Simulation summary

Compound & Case & Functional & Remark & Energy of the transition state with respect to the separated reactants [eV] & ΔE‡ (from the adsorbed state) [eV] \\
\hline
amorphous SiO$_2$ with 4.1 OH per 100 Å² of surface & reaction [C2H3O2]* + Ru(tmm)(CO)3 → [C2H3O2]Ru(tmm)(CO)2* + CO (Ru(tmm)(CO)3 = tricarbonyl(trimethylenemethane)ruthenium) at a full inhibitor layer of acetic acid (bound by AcOH + OH* → C2H3O2* + H2O; 3.4 per nm²), 1.45 nm² surface unit cell & optB88-vdW//r2SCAN+rVV10 & not checked against measurements; an unconfirmed saddle; one patch of a glass that a learned potential made; the slab has a lower form & 1.01 & 1.81 \\